Computed values

Task: estimate the r²SCAN+rVV10//rev-vdW-DF2 result for Rh(CH2CHCH)(CO)2 adsorbed on Rh(111) precovered with 9.9 O per nm² (1.01 nm² cell) (remark: the same calculation in rev-vdW-DF2 missed its lab check on clean surfaces; the layer rearranges into a higher form than its reference, and a lower one may exist; the search may have missed a lower arrangement of the layer; the slab's lower magnetic state isn't used).
Answer: formation energy ΔEf with respect to solid rhodium and gaseous CH4, H2O and H2 7.68 eV

Task: estimate the RPBE//rev-vdW-DF2 result for CH3CC on Ni/Si-terminated NiSi(111) (remark: the same calculation in rev-vdW-DF2 missed its lab check).
Answer: formation energy with CH4(g) and H2(g) as reference states 4.36 eV